First-principles data

Formula, Symmetry, Case, Method, Remark, Result
Ge₅C, No. 156, -, DFT-r2SCAN, -, density of states within about 0.2 eV of the Fermi level 0.065 states/eV per atom
Zr₅Co, No. 123, constrained to the Ti₅Co lattice, r2SCAN+rVV10, -, density of states within about 0.2 eV of the Fermi level 0.819 states/eV per atom
Mn₃Sn₂Al, No. 65, -, DFT-r2SCAN, not the ground state, density of states within about 0.2 eV of the Fermi level 0.681 states/eV per atom; largest spin moment on one atom 3.818 μB
Ti₃ReNi₂, No. 123, "uniaxially strained by +3% along [100], zero transverse strain", DFT-PBEsol, -, "density of states within about 0.2 eV of the Fermi level 1.100 states/eV per atom; energy relative to the unstrained cell 10.86 meV/atom; uniaxial stress, positive in tension 8.026 GPa"